Calculated properties

Crystal, Symmetry, System, Theory, Remark, Result
CaCu5-type SrPt₅, -, "nickel incorporated on the platinum sublattice (6-fold site), 1/30 substitution", r2SCAN, -, unit cell dimension a 5.440 Å; c 4.343 Å; average of the 6 shortest interatomic distances from the doping site 2.617 Å; per-atom volume change ΔV/V_0 -0.706 %
RhNi3, Pm-3m, "(111) surface, 6.2 Å film", HSE06, doubtful: it includes the strain energy of another functional's geometry, surface formation energy 1.18 J/m^2
Pt3Cu2, P4/m, -, MEAM (force field), -, softest optical mode frequency at q = 0 (negative if unstable) 84.15 cm^-1
ScAu8Ga2, C2/m, -, PBEsol, -, D(E) averaged from about 0.4 eV below to about 0.4 eV above E_F 0.297 states/eV per atom; Hill shear modulus 24.20 GPa; polycrystalline Young's modulus (Hill) 68.38 GPa; Poisson's ratio (Voigt–Reuss–Hill average) 0.413; longitudinal sound velocity v_l (polycrystalline) 3.234 km s⁻¹; v_t (polycrystal) 1.245 km s⁻¹
CaNbSi₂O₇, C2, "neutral hydrogen in an interstitial position, periodic cell with 33 atoms", r2SCAN, -, D(E) averaged from about 0.4 eV below to about 0.4 eV above E_F 0.426 states/eV per atom
Ni₂VPO₇, Cm, "gold incorporated on the nickel sublattice, 1/6 substitution", PBEsol, -, maximum atom-resolved spin moment 1.564 μB
La₄InSnGe₄, P4/m, -, MS2, doubtful: it includes the strain energy of another functional's geometry, ΔH_f -0.86 eV/atom
TaGa₂Al(100) slab, I4/mmm, film 3.8 angstroms in thickness, HSE03, -, electron work function 4.20 eV